Calculated properties

According to GGA-PBEsol, a lanthanum-on-boron substitution in zinc blende boron nitride (defect charge of +2) (remark: from a small supercell, whose images affect the defect strongly) has a minimum lanthanum–nitrogen separation r_min of 1.89 Å, a bond-stretching force constant k between La and its nearest N neighbor of 25.8 eV/Å², a La–N distance (2nd to 4th nearest N atoms) of 2.04 Å and a k_stretch(La–N) for the 2nd–4th closest N atoms to La of 20.2 eV/Å².